DFT results

- h-TiAl2, +2.4% strain along [100], no Poisson relaxation: MEAM (force field) lowest optical phonon at the zone centre (negative if imaginary) 167.5 cm⁻¹